Calculated properties

Calculations on tetragonal MgLi2GeSe4 (I-4) with HSE06 yield a formation energy per atom of -1.0 eV atom⁻¹.
With r2SCAN, we obtain for hexagonal ordered Sc2In0.5Al0.5 (P-6m2) a formation energy per atom of -0.4 eV atom⁻¹.
With SCAN+rVV10, we obtain for trigonal Zn4Li5 (P-3m1) (remark: doubtful: it includes the strain energy of another functional's geometry) a formation energy per atom of -0.2 eV atom⁻¹.
With MS2, we obtain for rhombohedral AuCa2N (R-3m) (remark: doubtful: it includes the strain energy of another functional's geometry) a formation energy per atom of -0.7 eV atom⁻¹.
Calculations on triclinic PN2F5 (P1) with LDA (remark: doubtful: it includes the strain energy of another functional's geometry) yield a formation energy per atom of -2.2 eV atom⁻¹.
Calculations on NaSr2AcTe3Se (Pm) with HSE06 yield a formation energy per atom of -1.8 eV atom⁻¹.
With HSE06, we obtain for ZnSc4C2S (P-6m2) (remark: doubtful: it includes the strain energy of another functional's geometry) a formation energy per atom of -1.0 eV atom⁻¹.
With r2SCAN+SOC, we obtain for monoclinic NbLaS4 (P2/c) a formation energy per atom of -1.7 eV atom⁻¹.
Calculations on Al2Ge (P63/mmc) with r2SCAN+D3(BJ) yield a formation energy per atom of 0.2 eV atom⁻¹.
Calculations on tetragonal PtIrTi4 (P4/mmm) with r2SCAN yield a formation energy per atom of -0.8 eV atom⁻¹.
Calculations on monoclinic ordered AuInTe0.5Se1.5 (C2) with r2SCAN yield a formation energy per atom of -0.4 eV atom⁻¹.
Calculations on trigonal Rh2MgSrGe2 (P-3m1) with HSE06 yield a formation energy per atom of -0.8 eV atom⁻¹.
Calculations on hexagonal GaAgTi6 (P-6m2) with r2SCAN yield a formation energy per atom of -0.1 eV atom⁻¹.
With SCAN, we obtain for tetragonal RuMoBaAs2 (I-4m2) (remark: doubtful: it includes the strain energy of another functional's geometry) a formation energy per atom of -0.6 eV atom⁻¹.
Calculations on Cs3KLi2P2 (Pm) with SOGGA11 (remark: doubtful: it includes the strain energy of another functional's geometry) yield a formation energy per atom of -0.2 eV atom⁻¹.
With PBEsol, we obtain for hexagonal InSc4C2S (P-6m2) a formation energy per atom of -1.0 eV atom⁻¹.